First-principles data

- CNH adsorbate on Pt(111): r2SCAN+rVV10//rev-vdW-DF2 (remark: the same calculation in rev-vdW-DF2 missed its lab check) E_form (ref. CH4(g), NH3(g), H2(g)) 1.76 eV
- interstitial H near the interface of SiO2 on Si(001) under 1.5% biaxial tension, 8.2 Å into the Si from interface 1, bonded to 2 Si at charge +1, bonded to 1 Si at charge -1, Fermi level at the VBM of Si, against H2 molecules: HISS (remark: one site in one model; not checked against measurements) formation energy of the defect with charge q = +1 0.72 eV, formation energy of the defect with charge q = 0 1.68 eV, formation energy of the defect with charge q = -1 2.64 eV
- CHCHCH on the Si-terminated (10-12) surface of TaSi2: RPBE//rev-vdW-DF2 (remark: the same calculation in rev-vdW-DF2 missed its lab check) ΔE_form (ref. CH4(g) and H2(g)) 3.32 eV
- atomic C adsorbed on Mo(321): rev-vdW-DF2 (remark: this method missed its lab check) ΔE_form (ref. CH4(g) and H2(g)) 0.99 eV
- CCHCHCC adsorbed on Al/Ni-terminated NiAl(110) precovered with 8.5 O per nm², 0.94 nm² cell: r2SCAN+rVV10//rev-vdW-DF2 (remark: the same calculation in rev-vdW-DF2 missed its lab check on clean surfaces; the layer rearranges into a higher form than its reference, and a lower one may exist) ΔE_form (ref. CH4(g) and H2(g)) 8.82 eV, adsorption energy difference from the bare surface (positive if weaker) 0.76 eV
- self-trapped holes (a peroxide at charge +2) in amorphous InGaZnO4, on atoms within a few Å of an O site at the top of the valence band, originally bonded to Zn at 1.97 Å, Ga at 1.99 Å, In at 2.13 Å, Zn at 2.16 Å, Fermi level at the conduction band minimum, against the perfect film: r2SCAN meta-GGA (remark: a learned potential made the glass; not checked against measurements, and a related check on crystals missed; a single hole may be bound too weakly; one site in one model; the holes would rather be in the valence band) formation energy at charge +1 1.60 eV
- CH2OH on the Al-terminated (110) surface of Al3Ta: optB88-vdW//rev-vdW-DF2 (remark: the same calculation in rev-vdW-DF2 missed its lab check) E_form (ref. CH4(g), H2O(g), H2(g)) 0.67 eV
- CH2CH on Al/Sc-terminated Al3Sc(111): r2SCAN+rVV10//rev-vdW-DF2 (remark: the same calculation in rev-vdW-DF2 missed its lab check) ΔE_form (ref. CH4(g) and H2(g)) 2.19 eV
- CH3C(CH)O adsorbate on Ru(10-15): r2SCAN+rVV10//rev-vdW-DF2 (remark: the same calculation in rev-vdW-DF2 missed its lab check) E_form (ref. CH4(g), H2O(g), H2(g)) 2.00 eV
- CH2C(O)CHNCH2O adsorbate on Cu(111): r2SCAN+rVV10//rev-vdW-DF2 (remark: the same calculation in rev-vdW-DF2 missed its lab check) reaction energy of formation from gaseous CH4, H2O, NH3 and H2 6.18 eV
- interstitial O near the a-SiO2/a-InGaZnO4 interface, on the a-SiO2 side, 1.6 Å from interface 2, bonds: 2 O at charge +2, 2 Si at charge -2, Fermi level at the valence band maximum of a-InGaZnO4, chemical potential from O2 molecules: HSE06 hybrid DFT (remark: one site in one model; its depth differs with its charge; not checked against measurements) formation energy of the defect with charge q = +2 2.44 eV, formation energy of the defect with charge q = +1 1.78 eV
- SiH3SiH2 adsorbed on the Si-terminated (111) face of CoSi2 after preadsorption of 3.6 CO species per nm², supercell area of 1.12 nm²: RPBE//rev-vdW-DF2 (remark: the same calculation in rev-vdW-DF2 missed its lab check on clean surfaces) ΔE_form (ref. SiH4(g) and H2(g)) 0.14 eV
- CH3CNC(CH3)NC(CH2)CH2 adsorbate on Ni-terminated δ-Ni2Si(100) (lattice axes b < a < c): r2SCAN+rVV10//rev-vdW-DF2 (remark: the same calculation in rev-vdW-DF2 missed its lab check) E_form (ref. CH4(g), NH3(g), H2(g)) 7.90 eV
- RhHF5 adsorbate on Rh(111): rev-vdW-DF2 (remark: this method missed its lab check) formation energy relative to Rh(s), HF(g) and H2(g) 2.25 eV
- nitrogen substituting for oxygen in amorphous indium zinc oxide with In:Zn = 5:1, O site, originally CN = 4 with r(O–Zn) = 1.97, 2.01 Å and r(O–In) = 2.16, 2.18 Å, EC − EF = 0, w.r.t. ½N2 and ½O2: HISS (remark: a learned potential made the glass; not checked against measurements, and a related check on crystals missed; one site in one model) formation energy at charge +1 5.42 eV, formation energy at charge -1 4.14 eV
- interstitial O in amorphous In-Ga-Zn oxide (In:Ga:Zn = 1:3:2), at a site where it rests at charge 0 as a peroxide ion, with O bonded to Zn at 2.06 Å, In at 2.16 Å, Zn at 2.17 Å, and O bonded to Zn at 1.94 Å, Zn at 1.99 Å, Fermi level at the conduction band minimum, against ½O2: HISS (remark: a learned potential made the glass; not checked against measurements, and a related check on crystals missed; one site in one model) formation energy at charge 0 1.21 eV, formation energy at charge -2 -2.17 eV
- indium substituting for aluminum near the interface of amorphous Al2O3 on amorphous InGaZnO4, 5.1 Å into the amorphous Al2O3 from interface 1, at a site bonded to 5 O, Fermi level at the VBM of amorphous InGaZnO4, against tetragonal In and fcc Al: r2SCAN meta-GGA (remark: one site in one model; not checked against measurements) formation energy of the defect with charge q = 0 4.75 eV
- CHCHCHCHC adsorbed on W(110): r2SCAN+rVV10//rev-vdW-DF2 (remark: the same calculation in rev-vdW-DF2 missed its lab check) ΔE_form (ref. CH4(g) and H2(g)) 3.24 eV
- CH3CH2CH2CH adsorbed on Si-terminated ZrSi2(021) (axes c < a < b): r2SCAN+rVV10//rev-vdW-DF2 (remark: the same calculation in rev-vdW-DF2 missed its lab check) ΔE_form (ref. CH4(g) and H2(g)) 2.57 eV
- O-vacancy defect near the Hf0.5Zr0.5O2(100) (orthorhombic)/SiO2 (amorphous) interface, 1.8 Å into the orthorhombic Hf0.5Zr0.5O2 from interface 2, at a site bonded to 1 Hf + 2 Zr, Fermi level at the VBM of orthorhombic Hf0.5Zr0.5O2, against O2 molecules: r2SCAN meta-GGA (remark: one site in one model; not checked against measurements) formation energy of the defect with charge q = +1 3.42 eV, formation energy of the defect with charge q = 0 6.71 eV, formation energy of the defect with charge q = -1 10.86 eV, formation energy of the defect with charge q = -2 14.96 eV
- CCHC adsorbed on Ni(111): optB88-vdW//rev-vdW-DF2 (remark: the same calculation in rev-vdW-DF2 missed its lab check) ΔE_form (ref. CH4(g) and H2(g)) 4.36 eV
- F on O's site in amorphous In-Ga-Zn oxide (In:Ga:Zn = 2:2:1), at an O site originally bonded to Ga at 1.83 Å, Ga at 1.99 Å, In at 2.14 Å, Fermi level at the conduction band minimum, against ½F2 and ½O2: r2SCAN meta-GGA (remark: a learned potential made the glass; not checked against measurements; one site in one model) formation energy at charge +1 -1.16 eV
- interstitial molecular N2 in amorphous indium gallium oxide (In:Ga = 1:5), mean for sites next to voids, Fermi energy at the conduction band edge, with respect to gaseous N2: DD-PBE0 (remark: a learned potential made the glass; not checked against measurements; without dispersion) formation energy at charge 0 1.32 eV
- chlorine substituting for oxygen in amorphous indium zinc oxide with In:Zn = 1:2, O site originally coordinated by three Zn (1.92, 1.99, 2.08 Å) and one In (2.10 Å), EF at the CBM, referenced to ½Cl2 and ½O2: DD-PBE0 (remark: a learned potential made the glass; not checked against measurements; one site in one model; the ion has left its site, so it's more like an interstitial near a neutral vacancy) formation energy at charge -1 4.05 eV
- Ti(NH2)(HI) on N/Ti-terminated TiN(100): r2SCAN+rVV10//rev-vdW-DF2 (remark: the same calculation in rev-vdW-DF2 missed its lab check; some starts fell apart, so it may be short-lived) reaction energy to form it from solid titanium and gaseous HI, NH3 and H2 -0.77 eV
- CH3C(CH3)N* on NiSi(010) (Ni/Si termination, cell with b < a < c): r2SCAN+rVV10//rev-vdW-DF2 (remark: the same calculation in rev-vdW-DF2 missed its lab check) E_form (ref. CH4(g), NH3(g), H2(g)) 1.79 eV
- Cl on O's site in amorphous In-Zn oxide (In:Zn = 2:1), at an O site originally bonded to In at 2.05 Å, In at 2.10 Å, In at 2.20 Å, In at 2.34 Å, Fermi level at the conduction band minimum, against ½Cl2 and ½O2: HSE06 hybrid DFT (remark: a learned potential made the glass; not checked against measurements; one site in one model; includes a lasting rearrangement of the glass) formation energy at charge +1 0.89 eV, formation energy at charge -1 4.10 eV
- F_i defect in amorphous In-Ga-Zn oxide, cation ratio In:Ga:Zn = 1:1:2, fluoride site in the -1 state, F–cation distances 2.19 Å (Zn), 2.24 Å (In), 2.24 Å (In), EF at the CB edge, vs. ½F2: r2SCAN meta-GGA (remark: a learned potential made the glass; not checked against measurements; one site in one model) formation energy at charge -1 -3.24 eV
- single-atom Si adsorbate on the mixed Al+Ir termination of IrAl(110): r2SCAN+rVV10//rev-vdW-DF2 (remark: the same calculation in rev-vdW-DF2 missed its lab check) ΔE_form (ref. SiH4(g) and H2(g)) -0.92 eV
- atomic H adsorbed on N-terminated ε-TaN(10-11): r2SCAN+rVV10//rev-vdW-DF2 (remark: the same calculation in rev-vdW-DF2 missed its lab check) ΔE_form, H2(g) reference -1.04 eV
- Cu(CH3CH(CH2)CH3) adsorbed on Al-terminated θ-CuAl2(001): RPBE//rev-vdW-DF2 (remark: the same calculation in rev-vdW-DF2 missed its lab check) formation energy relative to Cu(s), CH4(g) and H2(g) 3.30 eV
- CH2CCH adsorbate on Ir(211): r2SCAN+rVV10//rev-vdW-DF2 (remark: the same calculation in rev-vdW-DF2 missed its lab check) ΔE_form (ref. CH4(g) and H2(g)) 2.07 eV